DFT results

Q: What does r2SCAN+rVV10 give for a neutral C-on-N antisite in a sheet of CuC4N2H4Cl2 (26-atom cell, from the pure elements)?
A: The ΔE$_{f}$ is 1.06 eV.

Q: What does HSE06 give for a neutral Se vacancy (site 4 of 4) in Ge8S3Se4Te (Pm) (32-atom cell, from the pure elements) (remark: doubtful: it includes the strain energy of another functional's geometry)?
A: The ΔE$_{f}$ is 2.35 eV.

Q: What does SevenNet-l3i5 (machine-learned potential) give for a neutral O interstitial in Sr2GdRuO6 (P21/c) (40-atom cell, from the pure elements) (remark: not the ground state)?
A: The ΔE$_{f}$ is 1.02 eV.

Q: What does r2SCAN give for the neutral Cu vacancy in Al$_{7}$Cu (P1, triclinic) (32-atom supercell, Cu-rich conditions)?
A: The ΔE$_{f}$ is 0.89 eV.

Q: What does r2SCAN give for the neutral Cu vacancy in CuBSSe (I2$_{1}$2$_{1}$2$_{1}$, orthorhombic) (32-atom supercell, elemental reference states)?
A: The ΔE$_{f}$ is 0.40 eV.

Q: What does PET-OMat-S (machine-learned potential) give for a neutral Mn antisite on the Co site in Al$_{3}$Co$_{2}$Mn (P4/mmm, tetragonal) (24-atom supercell, elemental reference states)?
A: The ΔE$_{f}$ is 0.91 eV.

Task: estimate the r2SCAN result for a neutral Ga vacancy in InGaAs2 (Pmc21) (32-atom cell, from the pure elements).
Answer: ΔE$_{f}$ 3.66 eV

Q: What does HSE06 give for the neutral Ti vacancy (site 2 of 4) in In$_{2}$ZnTi$_{9}$ (P4/mmm, tetragonal) (24-atom supercell, elemental reference states) (remark: doubtful: it includes the strain energy of another functional's geometry)?
A: The ΔE$_{f}$ is 1.89 eV.

Q: What does PBEsol give for a neutral Mo antisite on the Ti site in RuMoTi$_{2}$ (P4/mmm, tetragonal) (32-atom supercell, elemental reference states)?
A: The ΔE$_{f}$ is 0.47 eV.

Q: What does vdW-DF give for the neutral Se vacancy (site 2 of 4) in WNb$_{2}$TaSe$_{8}$ (Imm2, orthorhombic) (24-atom supercell, elemental reference states) (remark: doubtful: it includes the strain energy of another functional's geometry)?
A: The ΔE$_{f}$ is 2.08 eV.

Task: estimate the optB88-vdW result for neutral interstitial Sc in ScAsTe (P4/nmm, tetragonal) (24-atom supercell, elemental reference states) (remark: doubtful: it includes the strain energy of another functional's geometry).
Answer: ΔE$_{f}$ 0.47 eV

Q: What does PET-OMat-S (machine-learned potential) give for the neutral Ta vacancy (next to 2 Mo and 6 Ta) in MoTa$_{7}$ (Im$\bar{3}$m, cubic) (32-atom supercell, Ta-rich conditions)?
A: The ΔE$_{f}$ is 2.90 eV.

Task: estimate the SevenNet-0 (machine-learned potential) result for the neutral Al vacancy (site 4 of 5) in Al$_{5}$GaInP$_{7}$ (R3m, rhombohedral) (42-atom supercell, elemental reference states).
Answer: ΔE$_{f}$ 3.66 eV

Task: estimate the HSE06 result for a neutral Pt vacancy (5-fold site) in Y2MnPt3Al4 (P-4m2) (30-atom cell, from the pure elements) (remark: doubtful: it includes the strain energy of another functional's geometry).
Answer: ΔE$_{f}$ 3.30 eV

Q: What does r2SCAN give for a neutral Pd antisite on the Fe site (site 4 of 4) in PdFe$_{15}$ (Pm$\bar{3}$m, cubic) (32-atom supercell, Fe-rich conditions)?
A: The ΔE$_{f}$ is 0.20 eV.

Q: What does LDA give for a neutral Au vacancy (site 2 of 3) in Pd2Au5Ag (Pbam) (32-atom cell, from the pure elements) (remark: doubtful: it includes the strain energy of another functional's geometry)?
A: The ΔE$_{f}$ is 1.64 eV.

Task: estimate the HSE06 result for a neutral S antisite on the Te site (site 2 of 2) in Ge$_{7}$S$_{2}$Se$_{3}$Te$_{2}$ (Cm, monoclinic) (42-atom supercell, elemental reference states) (remark: doubtful: it includes the strain energy of another functional's geometry).
Answer: ΔE$_{f}$ -0.17 eV

Q: What does HSE06 give for the neutral Ba vacancy (site 2 of 2) in AuPdPt$_{2}$Ba$_{6}$ (R3, rhombohedral) (30-atom supercell, elemental reference states) (remark: doubtful: it includes the strain energy of another functional's geometry)?
A: The ΔE$_{f}$ is 2.25 eV.

Task: estimate the r2SCAN result for a neutral Ag-on-Bi antisite (site 2 of 2) in PtAgBi2O6 (R3) (30-atom cell, from the pure elements) (remark: doubtful: it includes the strain energy of another functional's geometry).
Answer: ΔE$_{f}$ 2.70 eV

Task: estimate the SevenNet-l3i5 (machine-learned potential) result for the neutral Sc vacancy in Sc$_{3}$MgO (Pm$\bar{3}$m, cubic) (40-atom supercell, elemental reference states).
Answer: ΔE$_{f}$ 1.77 eV

Q: What does MACE-MPA-0 (machine-learned potential) give for the neutral B vacancy in Rh$_{3}$HfB (Pm$\bar{3}$m, cubic) (35-atom supercell, elemental reference states)?
A: The ΔE$_{f}$ is -0.05 eV.

Task: estimate the MACE-MPA-0 (machine-learned potential) result for a neutral Hg antisite on the Li site in HgLi$_{2}$Br$_{4}$ (I$\bar{4}$2m, tetragonal) (35-atom supercell, elemental reference states).
Answer: ΔE$_{f}$ 2.86 eV

Task: estimate the r2SCAN result for neutral interstitial Bi in Na$_{3}$Ba$_{3}$SbBi$_{2}$ (P31m, trigonal) (27-atom supercell, elemental reference states).
Answer: ΔE$_{f}$ 1.53 eV

Q: What does PBEsol give for the neutral Nb vacancy in Pt$_{2}$NbMg (P4/mmm, tetragonal) (32-atom supercell, elemental reference states) (remark: doubtful)?
A: The ΔE$_{f}$ is 2.91 eV.

Q: What does HSE06 give for the neutral S vacancy (site 1 of 5) in Zn$_{3}$Cd$_{4}$S$_{5}$Te$_{2}$ (R3m, rhombohedral) (42-atom supercell, elemental reference states) (remark: doubtful: it includes the strain energy of another functional's geometry)?
A: The ΔE$_{f}$ is 2.80 eV.

Q: What does HSE06 give for a neutral La vacancy in La2PtAl3 (R-3m) (24-atom cell, from the pure elements) (remark: doubtful: it includes the strain energy of another functional's geometry)?
A: The ΔE$_{f}$ is 2.44 eV.

Q: What does TM give for the neutral Sc vacancy (14-fold site) in Sc$_{2}$Y$_{2}$O (P4/mmm, tetragonal) (30-atom supercell, elemental reference states) (remark: doubtful: it includes the strain energy of another functional's geometry)?
A: The ΔE$_{f}$ is 2.97 eV.

Q: What does PBEsol give for a neutral N interstitial in CaLa4Te5 (I4/m) (30-atom cell, from the pure elements)?
A: The ΔE$_{f}$ is -1.40 eV.

Q: What does HSE06 give for the neutral O vacancy (next to 1 Al, 1 Ga and 2 Ni) in AlGaNiO$_{4}$ (Imma, orthorhombic) (28-atom supercell, elemental reference states) (remark: not the ground state; doubtful: it includes the strain energy of another functional's geometry)?
A: The ΔE$_{f}$ is 4.77 eV.

Q: What does LDA give for a neutral Pd antisite on the Ni site in Ni$_{4}$PdSc (F$\bar{4}$3m, cubic) (24-atom supercell, elemental reference states) (remark: doubtful: it includes the strain energy of another functional's geometry)?
A: The ΔE$_{f}$ is -0.13 eV.

Q: What does r2SCAN+D3(BJ) give for the neutral Si vacancy in CaH$_{2}$ZnSiO$_{5}$ (Cc, monoclinic) (40-atom supercell, elemental reference states) (remark: doubtful: it includes the strain energy of another functional's geometry)?
A: The ΔE$_{f}$ is 13.53 eV.

Q: What does HSE06 give for a neutral In vacancy (site 1 of 2) in NaScIn2Cl6 (R3) (30-atom cell, from the pure elements) (remark: doubtful: it includes the strain energy of another functional's geometry)?
A: The ΔE$_{f}$ is 1.56 eV.